First-principles data

Crystal & Space group & System & Functional & Remark & Result \\
\hline
monoclinic HfO2 & P21/c & Li on Hf's site, net spin 1 μB at charge -2 and 0 μB at charge -3 & HSE06 hybrid DFT & one charge is never the lowest (negative U); from an extrapolated curve; such values missed their lab check & E$_{rel}$ (q = -2, from the q = -3 geometry) 1.21 eV; S (q = -2, from the q = -3 geometry) 34 \\
aqueous etch step in which HF$_{2}$⁻ breaks the Si-N bond of Si(OH)$_{2}$-NH in silicon nitride modeled as the ring cluster Si(OH)$_{2}$NH(SiH$_{2}$NH)$_{3}$ & - & 1 M etchant, 3 more waters treated explicitly, associative channel & r2SCAN-D4/SMD//B3LYP-D4 & this method missed its lab check; ωB97M-V's Si-N barriers are far below those from measured etch rates & ΔG‡ at 25 °C (maximum rise in G from the reactants or any prior minimum) 39.4 kJ mol⁻¹; log10(k$_{Eyring}$/s⁻¹) per bond at 25 °C with 1 mol/L etchant 5.9 \\
low-cristobalite SiO$_{2}$ (101) facet terminated by single silanols at 4.9/nm² & - & surface Si atom (bonded to 3 O, and to O of the adsorbate; 1.4 Å below the adsorbate-free surface's top heavy atom) beside the adsorbed product of the step OH* + MeSO3H → O3SMe* + H2O, adsorbate coverage of 0.61 per nm² & HSE06 ΔSCF on r2SCAN+rVV10 geometries & its lab check passed, but had no case like this; the product may have lower forms & BE(Si 2p3/2) relative to E$_{vac}$ of the surface prior to adsorption (single-line experimental calibration) 109.14 eV; E$_{B}$(Si 2p3/2) − E$_{B}$(substrate Si 2p3/2) 0.45 eV \\
clean Ir(111) & - & inhibitor layer of aniline (bound by aniline → aniline*), surface cell area 1.59 nm² & RPBE//r2SCAN+rVV10 & r2SCAN+rVV10 missed its lab check on layers' densities and losses & differential reaction energy per molecule between coverages of 0 and 0.6 nm⁻² -0.34 eV \\
hexagonal boron nitride & - & silicon substitutional on nitrogen (SiN) & DD-RSH-CAM & - & closest silicon–boron distance, charge state -1 1.88 Å; off-center displacement of Si (charge state -1) 1.11 Å; closest silicon–boron distance, charge state -2 1.89 Å; off-center displacement of Si (charge state -2) 1.21 Å \\
amorphous In-Ga-Zn oxide (In:Ga:Zn = 2:1:1) & - & 18 Ga atoms, defect-free, quenched sample 3 & r2SCAN meta-GGA & not checked against measurements; a learned potential made the glass & mean initial-state 1s binding energy of the 12 Ga atoms bound to 4 O minus that of all Ga atoms 0.05 eV; mean initial-state 1s binding energy of the 5 Ga atoms bound to 5 O minus that of all Ga atoms -0.11 eV \\
amorphous InGaZnO4 of low density (5.24 g/cm³) & - & O atom (neighbours Ga at 1.87 Å (which has 4 O), Zn at 2.04 Å (4 O), In at 2.25 Å (6 O), In at 2.25 Å (5 O); 3.89 Å from the defect) at an O vacancy holding one H (charge -1; as H on metal; the missing O was bonded to 2 In and 2 Zn; nearest metals Zn at 2.1 Å, In at 2.2 Å, In at 2.3 Å, Zn at 2.3 Å and Ga at 3.4 Å) & LAK ΔSCF on r2SCAN geometries & not checked against measurements; a learned potential made the glass; it may ionize in a larger cell; metals trap two of the electrons, and in HSE06 such forms are almost never as stable as charge +1; without the cell's charged background, about 0.2 eV higher per unit of positive charge & O 1s BE shift vs. mean O BE of the defect-free film -0.13 eV \\
a free-standing (001) film of 6 cation layers cut from polar orthorhombic (Pca21) Hf0.5Zr0.5O2 & - & polar axis c, Hf and Zr in alternate planes, 1×2 cell, with 2 × (OH⁻ added on the positive face and H⁺ added on the negative face), doped with 1 Ti for Hf per 53 Å² cell, dopants in the middle layers & one-shot HSE06 on r2SCAN+rVV10 orbitals and geometries & not checked against measurements & E$_{sol}$ vs. TiO$_{2}$ (rutile, consumed) and HfO$_{2}$ (monoclinic, released) 0.284 eV per Ti \\
gaseous AlClBr & - & name: bromochloroaluminium & binary-encounter-Bethe (BEB) theory on Hartree-Fock orbitals with an ωB97M-V threshold & not checked against measurements & electron-impact TICS at 70 eV 10.0 Å²; electron-impact TICS at 100 eV 9.33 Å²; electron-impact TICS at 200 eV 6.93 Å²; electron-impact TICS at 500 eV 3.86 Å²; electron-impact TICS at 1000 eV 2.29 Å² \\
diffusion of Cu within the plane of the Σ3 (112)/[1-10] symmetric tilt GB of FCC Al & - & - & RPBE & the same calculation in r2SCAN missed its lab check & E$_{seg}$ relative to the most stable bulk Al site (negative = bound) -0.19 eV \\
non-crystalline Si$_{3}$N$_{4}$ with 4.3 surface NH$_{2}$ and 4.3 surface NH per square nanometer & - & reaction N-H* + SiPh(OMe)3 → N-SiPh(OMe)2* + MeOH (SiPh(OMe)3 = trimethoxy(phenyl)silane), surface cell area 1.16 nm² & optB88-vdW//r2SCAN+rVV10 & not checked against measurements; its edge-sharing tetrahedra may be unusually reactive; one patch of a glass that a learned potential made; the slab has a lower form & reaction energy with the products still adsorbed, referenced to the separated reactants -0.77 eV; ΔE$_{rxn}$ (separated reactants → separated products) -0.50 eV; energy cost of desorbing the volatile by-product 0.27 eV \\
amorphous gallium zinc oxide with an atomic Ga:Zn ratio of 1:2 & - & Zn atom (bonded to 4 O; 2.72 Å from the defect) at interstitial H (charge +1; as a hydroxyl; nearest metals Zn at 2.5 Å, Zn at 2.5 Å, Zn at 2.7 Å, Zn at 2.9 Å and Zn at 3.2 Å) & HSE06 on r2SCAN geometries & such values missed their lab check; a learned potential made the glass; includes a lasting rearrangement of the glass & ⁶⁷Zn quadrupole coupling C_Q (eQV_zz/h) 20.1 MHz \\
CH$_{3}$CH(CH)CH$_{3}$* on γ-TiAl(110) with Al termination & - & - & rev-vdW-DF2 & this method missed its lab check & formation energy relative to CH$_{4}$(g) and H$_{2}$(g) 2.42 eV \\
the reaction Ti(NH)Br3* → TiBr3* + NH* on N/Ti-terminated TiN(100) & - & - & rev-vdW-DF2 & this method puts whole depositions too far uphill & reaction energy with each species adsorbed separately 2.01 eV \\
amorphous Ga2O3 & - & Ga atom (bonded to 5 O at 1.87 to 2.01 Å) (the lower in coupling of 2 such), defect-free, quenched sample 2 & LAK on r2SCAN geometries & such values missed their lab check; a learned potential made the glass & ⁷¹Ga QCC (C_Q) 20.0 MHz \\
gas-phase dissociation InMe3(C2H4)⁻ → InMe3⁻ + C2H4 & - & - & ωB97M-V//ωB97X-D3(BJ) & not checked against measurements & E$_{diss}$ at 0 K 0.39 eV \\